Computed values

Compound & Symmetry & Case & Method & Remark & Result \\
\hline
gaseous AuF3 & - & name: gold trifluoride & binary-encounter-Bethe (BEB) theory on G0W0 levels//ωB97X-D3(BJ) & not checked against measurements & total electron impact ionisation cross-section at 15 eV 0.216 Å²; total electron impact ionisation cross-section at 20 eV 1.71 Å²; total electron impact ionisation cross-section at 30 eV 4.51 Å²; total electron impact ionisation cross-section at 50 eV 7.35 Å²; total electron impact ionisation cross-section at 70 eV 8.47 Å²; total electron impact ionisation cross-section at 100 eV 8.96 Å² \\
clean Si(100)-p(2×2) surface with asymmetric dimers & - & Si atom (bonded to 2 H and 2 N, and to Si of the surface) of intact adsorbed SiH2(NEt2)2, adsorbed at an areal density of 0.42/nm² & r²SCAN ΔSCF on r²SCAN+rVV10 geometries & not checked against measurements; partly dissociated, with a bond stretched by over 18%; at best metastable, as a reacted form is lower & Si 2p3/2 core-level binding-energy shift relative to Si bonded to 2 H and 2 N in gaseous SiH2(NEt2)2 -0.73 eV; initial-state part of the Si 2p3/2 shift (relative to Si bonded to 2 H and 2 N in gaseous SiH2(NEt2)2) 1.81 eV; final-state (screening) part of the Si 2p3/2 shift (relative to Si bonded to 2 H and 2 N in gaseous SiH2(NEt2)2) -2.54 eV \\
amorphous-phase ZrSiO4 & - & one Ar atom & PBE0-D3(BJ) on r²SCAN+rVV10 geometries & not checked against measurements; a learned potential made the glass & gas permeation barrier, taken as the maximum insertion energy along the easiest path through the glass with respect to the free gas (median of 5 supercells) 2.47 eV; 5-cell median of the bottleneck energy on the easiest diffusion path through the glass, relative to the most stable site 2.34 eV \\
amorphous ternary oxide containing indium and gallium in a mole ratio of 1 to 1 & - & Ga atom (bonded to 4 O; 3.92 Å from the defect) at an O vacancy holding one H (charge -1; as H on metal; the missing O was bonded to 3 In and 1 Ga; nearest metals Ga at 1.5 Å, In at 2.4 Å, In at 2.4 Å, In at 2.5 Å and Ga at 3.6 Å) & LAK on r²SCAN geometries & such values missed their lab check; a learned potential made the glass; it may ionize in a larger cell; metals trap two of the electrons, and in HSE06 such forms are almost never as stable as charge +1 & C_Q (e²qQ/h) of ⁷¹Ga 18.3 MHz \\
Mg(OH)(acac) + e⁻ → Mg(OH) + acac⁻ (gas-phase DEA) & - & acac: acetylacetonato & r²SCAN-D4//ωB97X-D3(BJ) & not checked against measurements & thermochemical reaction threshold ΔE(0 K) 2.33 eV \\
HfZrO4 & Pc & Rh on Hf's site, polar orthorhombic phase, Hf and Zr in alternate (001) planes, charge 0, spin 1/2, about C1 symmetry, nucleus: O with 1 Rh at 1.94 Å and 2 Zr at 2.06 to 2.21 Å, 1.94 Å from the atom with the most spin & r²SCAN on HSE06 geometries & - & CQ(¹⁷O) -6.47 MHz; ∫(ρ↑ − ρ↓) dV over the atom's Voronoi cell 0.072 electrons \\
thermal ALD of CoSi on Co/Si-terminated CoSi(100) from Co(acac)2, then Si2Cl6, then H2 & - & doses: 10 Pa for 2 s then 100 Pa for 10 s then 100 Pa for 10 s, with 5 s purges, acac: acetylacetonate & a mean-field microkinetic model on r²SCAN+rVV10//rev-vdW-DF2 (worse than guessing on published processes) & this model missed its lab check; growth from the precursor alone may be false; the model has no sink for the precursor's carbon, so any that stays limits growth; some by-products' volatility is assumed; the precursor may be bound too weakly, as this method favours another spin; the slab's lower magnetic state isn't used; no growth of CoSi, with solid SiO2 favoured; that may be false, as this functional puts deposition too far uphill & net number of Si atoms deposited per unit area per cycle at 100 °C 0.014 atoms/nm² \\
GaAlSb2 (gallium aluminum antimonide) & No. 115 & arsenic substituting for aluminum (As_Al), ordered alloy & HSE & a charge may not be stable; spin-orbit coupling matters here, and is left out & E(2+/1+) - E_VBM 0.23 eV; E_CBM - E(2+/1+) 0.87 eV \\
ZnInGaO4 & R3m & Pb on Zn's site, ordered model, charge +2, no free-carrier scattering, averaged over directions & HSE06 (partly with r²SCAN force constants) + T-matrix and Boltzmann transport & the same calculation in r2SCAN missed its lab check on dopants that give free carriers; the defect's scattering is probably a little low; the real, disordered material conducts heat much less well & defect concentration for a 10% reduction in lattice thermal conductivity at 300 K 1.5e+19 cm^-3; defect concentration for a 50% reduction in lattice thermal conductivity at 300 K 3.6e+20 cm^-3 \\
4H-CSi & - & hydrogen at an interstitial site paired with the silicon vacancy (H_i–V_Si), ground-state configuration in each charge state & HSE & not checked against measurements & E_f(strained) − E_f(unstrained) for q = -2 at EF = E_VBM, hydrostatic ΔV/V0 = -1.5% 80 meV; E_f(strained) − E_f(unstrained) for q = -2 at EF = E_VBM, hydrostatic ΔV/V0 = +1.5% -93 meV; ΔE_form (-2% biaxial strain, (001) plane, q = -2, EF at VBM) -65 meV; ΔE_form (+2% biaxial strain, (001) plane, q = -2, EF at VBM) -434 meV; strain-induced shift in formation energy for the lowest-energy defect orientation, uniaxial stress along [100], -1% strain, q = -2, EF = E_VBM -130 meV; strain-induced shift in formation energy for the lowest-energy defect orientation, uniaxial stress along [100], +1% strain, q = -2, EF = E_VBM -130 meV \\
CCHCC adsorbed on Al/Ir-terminated IrAl(110) precovered with 15.6 Al per nm² & - & 1.02 nm² cell & optB88-vdW//rev-vdW-DF2 & the same calculation in rev-vdW-DF2 missed its lab check on clean surfaces; an adsorbed state may be short-lived & ΔEf [CH4(g)/H2(g) reference] 6.12 eV; weakening of adsorption relative to the clean surface (positive if weaker) -0.55 eV \\
α-cristobalite SiO2(101) with 4.9 single silanols per nm² & - & band of the antisymmetric C-H stretch of CH3 bonded to N (the lower in wavenumber of 2 such; 6 modes per cell) at the reacting site after the step O-Mo(NMe2)3* → O-MoH(NMe2)2* + MeN=CH2 (earlier: Mo(NMe2)4 binds at O-H and loses NMe2 as HNMe2), 1.6 nm² cell & r²SCAN+rVV10 & such values missed their lab check in r2SCAN+rVV10; the product may have lower forms & harmonic freq. (intensity-weighted avg.) 3055 cm⁻¹; anharmonic frequency (Morse estimate) 2923 cm⁻¹; vibrational wavenumber in the harmonic approximation with hydrogen exchanged for deuterium 2263 cm⁻¹ \\
Pmc2₁ MgZnO2 with an Hf-for-Mg substitution level of 3.12% (6.6×10²⁰ cm⁻³) & - & long-range-ordered alloy, regularly spaced neutral dopants, constrained to the pristine r2SCAN cell, no SO coupling & TASK on r²SCAN geometries & the same calculation in HSE06 missed its lab check & band-filling shift of the absorption edge for as many electrons in the rigid bands of the dopant-free host 1.032 eV; m*_opt (undoped host, rigid bands, same electron concentration) 0.515 mₑ; unscreened plasmon energy of the undoped host at matched electron density in the rigid-band approximation (RBA) 1.88 eV \\
bixbyite In2O3 & - & titanium substituting for indium paired with nitrogen substituting for oxygen (Ti_In–N_O), net charge +3, electron spin 1/2, host In site with 6 bonds to O averaging 2.19 Å, symmetry close to C1 & PBEsol on HSE06 geometries & - & total spin-up minus spin-down population of the In atoms 0.04 electrons; total spin-up minus spin-down population of the N atoms 0.57 electrons; total spin-up minus spin-down population of the O atoms 0.40 electrons; total spin-up minus spin-down population of the Ti atoms -0.01 electrons \\
Mn substituting for Si at the coincidence interface of Si-terminated NiSi2(111) with O-terminated α-quartz SiO2(0001) & - & substituting for Si 3.5 Å from the interface plane, one solute atom per 0.88 nm², matched at 7:4 surface cells, rotated by 19.1°, SiO2 strained by 2.4% and 2.4% & r²SCAN & not checked against measurements; an idealized interface, with no sites tried inside the SiO2; the partner has distorted & bulk-to-segregation-site energy difference for the solute, substitutional in bulk NiSi2 as reference (negative = exothermic segregation) 0.54 eV \\
clean (10-10) surface of wurtzite ZnO & - & surface Zn atom (bonded to 3 O, and to Cl of the adsorbate; level with the adsorbate-free surface's top heavy atom) beside intact adsorbed MoO2Cl2, adsorbed at an areal density of 0.75/nm² & HSE06 ΔSCF on r²SCAN+rVV10 geometries & its lab check passed, but had no case like this; partly dissociated, with a bond stretched by over 18%; at best metastable, as a reacted form is lower & ΔEB(Zn 2p3/2) relative to the substrate line 0.98 eV \\
tetragonal P4mm KNbO3(001) slab between two Co-terminated CoAl(001) contacts held at the same potential & - & 16 cation planes thick, ending in NbO2 below and KO above, CsCl-type CoAl strained to fit the film, abrupt single-domain model, polarized toward the top interface, reached by spontaneous reversal from the opposite polarity, planes counted from the interface that the polarization points away from & r²SCAN+rVV10 & not checked against measurements & N(EF) in cation plane 13 0.0049 per eV per cation; N(EF) in cation plane 14 0.0011 per eV per cation; N(EF) in cation plane 15 0.11 per eV per cation; N(EF) in cation plane 16 0.020 per eV per cation \\
reaction cyclo[CH2CH2CH2CHCH2CH2CHCH]* → cod* + H* on Al/Cu-terminated η2-CuAl(001) (axes b < c < a) & - & cod: 1,5-cyclooctadiene & r²SCAN+rVV10//rev-vdW-DF2 & the same calculation in rev-vdW-DF2 missed its lab check & transition-state energy relative to the adsorbed reactant 1.54 eV \\
clean Ir(111) & - & band of the antisymmetric deformation of CH3 bonded to Si (mixed with the antisymmetric deformation of CH3 bonded to N; umbrella of CH3 bonded to N; 5 modes per cell) at the reacting site after the step SiMe3* → SiMe2* + Me* (earlier: SiMe3(NMe2) dissociates at its bond to NMe2), cell area 1.0 nm² & r²SCAN+rVV10 & the product may have lower forms & relative weight of the specified vibration in the band 62 % \\
perovskite BaZrO3:Zn,Nb (1 Zn_Zr + 2 Nb_Zr per 8 f.u.) & - & lowest-energy config. found, stress = 0, SG P4/m, pseudocubic a ≤ b ≤ c & GGA-PBEsol & the same calculation in r2SCAN+rVV10 missed its lab check & frequency of the soft mode polarized along a 104 cm⁻¹; b-axis soft-mode frequency 71 cm⁻¹; frequency of the c-polarised soft phonon 71 cm⁻¹; fraction of the a-axis ionic permittivity due to the soft mode 0.50; soft-mode fraction of the ionic dielectric constant along b 0.28; soft-mode fraction of the ionic dielectric constant along c 0.28 \\
reaction Ni(tmeda)Cl2(g) + SiH4(g) → Ni(s) + tmeda(g) + SiCl2(g) + 2 H2(g) & - & tmeda: tetramethylethylenediamine & rev-vdW-DF2 & this method missed its lab check, putting depositions too far uphill & electronic energy of reaction 0.45 eV; thermodynamic driving force as ΔG of reaction at 200 °C, each gas at 1 bar -1.22 eV; thermodynamic driving force as ΔG of reaction at 300 °C, each gas at 1 bar -1.53 eV; thermodynamic driving force as ΔG of reaction at 400 °C, each gas at 1 bar -1.83 eV \\
free-standing (001) slab of polar orthorhombic (Pca21) ZrO2 with 6 cation layers & - & polar axis c, 1×2 cell, 2 OH⁻ on the positive face and 2 H⁺ on the negative face, co-doped with 1 La for Zr and 1 F for O per 53 Å² cell, dopants in the middle layers & r²SCAN on r²SCAN+rVV10 geometries & not checked against measurements; includes a rearrangement of a face; sensitive to the arrangement of H; its sign can depend on which middle layer the dopants took & ΔE_vac(doped) − ΔE_vac(undoped) with ΔE_vac taken as positive minus negative polar face -1.03 eV \\
MoP (molybdenum phosphide) & No. 187 & freestanding 0.84-nm-thick (10-10)-oriented thin film, 6 atomic planes, asymmetric terminations, P-terminated upper surface with an ordered array of 9.7 O adatoms per nm², 300 K, current parallel to [0001] & PBEsol + non-self-consistent spin-orbit coupling on rescaled r²SCAN geometries & not checked against measurements & ballistic conductance per unit width 4.38 G₀/nm; area-normalized ballistic conductance 0.406 ×10¹⁵ S/m²; Sharvin conductance per unit area relative to the bulk value 0.536; electrical conductivity normalized to the bulk value for the same constant relaxation time 0.249; ballistic conductance relative to the clean film along the same crystal direction 0.506 \\
C-type O3Y2 & - & nitrogen substituting for oxygen paired with calcium substituting for yttrium (N_O–Ca_Y), charge +1, spin 1/2, on the Y site with 6 O at a mean 2.28 Å, about C1 symmetry, nucleus: Ca with 5 O at 2.27 to 2.33 Å and 1 N at 2.36 Å, part of the defect, 2.36 Å from the atom with the most spin & HSE & the isotropic part lacks core polarization & smallest-magnitude principal value of the ⁴³Ca hyperfine tensor -1.32 MHz; intermediate-magnitude principal value of the ⁴³Ca hyperfine tensor 2.52 MHz; largest principal ⁴³Ca hyperfine interaction constant by absolute value 3.00 MHz \\
m-HfO2 & - & magnesium substituting for hafnium paired with carbon substituting for oxygen (Mg_Hf–C_O), charge -1, spin 1/2, on the O site with 3 Hf at a mean 2.08 Å, about C1 symmetry, nucleus: Hf with 6 O at 1.98 to 2.32 Å and 1 C at 2.47 Å, 2.47 Å from the atom with the most spin & HSE & this charge is never the stable one; the isotropic part lacks core polarization & isotropic hyperfine coupling constant of ¹⁷⁷Hf 56.3 MHz; ¹⁷⁷Hf anisotropic hyperfine parameter b (A∥ = a + 2b) 4.62 MHz \\
gas-phase silylation Co(Me-amd)2 + Si2H6 → Co(Me-amd)(SiH3) + SiH3N(C(CH3)(NCH3))(CH3) & - & Me-amd: N,N'-dimethylacetamidinate & PW6B95-D3(BJ)//ωB97X-D3(BJ) & not checked against measurements; the saddle lies below the separated products & enthalpic barrier on the quartet potential energy surface at 298 K with respect to infinitely separated reactants 18.7 kJ mol⁻¹ \\
otherwise clean (110)-oriented InP surface & - & reaction SH* → S* + H* (decomposition of an adsorbed fragment; the group's H moves to a surface P atom that is three or more bonds from its site, and its S atom bonds to a surface In atom that is two bonds from its site) at two bonded surface atoms (In-SH and P-H), 1.47 nm² surface cell & r²SCAN+rVV10 & - & formed H-P bond length in the final state (FS) 1.43 Å; formed S-In bond length in the final state (FS) 2.55 Å \\
reaction Ti(N(CH3)2)4* → Ti(CH3NCH2)(N(CH3)2)3* + H* on Si-terminated C54-TiSi2(111) precovered with 8.8 Cl per nm² & - & surface cell area 1.82 nm² & harmonic transition-state theory on rev-vdW-DF2 & this method missed its lab check on clean surfaces' barriers; the surface itself rearranges; an adsorbed state may be short-lived; only a state on top of the layer, and a chemisorbed one may have been missed; the layer has a lower arrangement that the search missed; the layer rearranges into a higher form than its reference, and a lower one may exist; may include a further rebuilding of the surface; may be too fast, as any rise to the separated fragments isn't counted & log10 k_fwd (s⁻¹) at 200 °C -7.4; log10 k_fwd (s⁻¹) at 300 °C -4.6; log10 k_fwd (s⁻¹) at 400 °C -2.6 \\
amorphous phase of In-Ga-Zn-O with 1:2:1 cation stoichiometry & - & Ga atom (bonded to 4 O; 3.96 Å from the defect) at an O vacancy (charge +2; the missing O was bonded to 2 Ga and 1 Zn; nearest metals Ga at 1.9 Å, Zn at 2.3 Å, Ga at 2.6 Å, Zn at 3.2 Å and Zn at 3.2 Å) & LAK on r²SCAN geometries & such values missed their lab check; a learned potential made the glass & C_Q (e²qQ/h) of ⁷¹Ga -19.8 MHz \\
gaseous Si(CF3)3 & - & name: tris(trifluoromethyl)silicon & binary-encounter-Bethe (BEB) theory on G0W0 levels//ωB97X-D3(BJ) & not checked against measurements & electron-impact ionisation rate coefficient for Maxwellian electrons at kT = 2 eV 7.5e-17 m³/s; electron-impact ionisation rate coefficient for Maxwellian electrons at kT = 3 eV 9.2e-16 m³/s; electron-impact ionisation rate coefficient for Maxwellian electrons at kT = 5 eV 9.2e-15 m³/s; electron-impact ionisation rate coefficient for Maxwellian electrons at kT = 10 eV 7.1e-14 m³/s \\
Al2O3 (amorphous, 7.2 surface OH per nm²) & - & Si atom (bonded to 3 O and C) of intact adsorbed SiPh(OMe)3, adsorbed at an areal density of 0.45/nm² & r²SCAN on r²SCAN+rVV10 geometries & one small patch, and a learned potential made the glass; the surface is metastable, as it has a lower form & ground-state QTAIM charge of Si 3.09 e; net Bader charge of the core-ionized silicon atom, core-hole charge included 2.93 e; Bader electrons gained by the adsorbate upon core-hole creation (overestimates the charge transfer) 0.09 \\
OsAl & Pm-3m & free-standing 0.96 nm diameter [100] nanowire, 16 atoms per repeat, as Al8Os8 & r²SCAN & - & proportion of bulk bonds up to 3.12 Å long missing from the unrelaxed as-cut structure 27 %; fraction of undercoordinated atoms in the ideal bulk-cut structure 75 % \\